DFT results

crystal & system & theory & remark & result \\
\hline
heavily doped InAs (F-43m) with 1.56% substitution of In by Zn ([Zn] = 2.8×10²⁰ cm⁻³) & periodic dopant array, charge state q = 0, cell fixed to the undoped r2SCAN+rVV10 lattice, no SOC & TASK on r2SCAN geometries & the same calculation in HSE06 missed its lab check & rise of the absorption edge 0.239 eV; optical effective mass of the holes 0.458 m_e; unscreened plasma energy 0.915 eV \\
heavily doped GaAs (F-43m) with 3.12% substitution of As by Te ([Te] = 6.9×10²⁰ cm⁻³) & without spin-orbit coupling, periodic arrangement of neutral dopant atoms, undoped bulk r2SCAN cell dimensions & LAK on r2SCAN geometries & the same calculation in HSE06 missed its lab check; the sampled k-points may miss some valleys & rise of the absorption edge (undoped host with as many electrons in jellium) 0.636 eV; optical effective mass (undoped host with as many electrons in jellium) 0.211 m_e; unscreened plasma energy (undoped host with as many electrons in jellium) 2.12 eV \\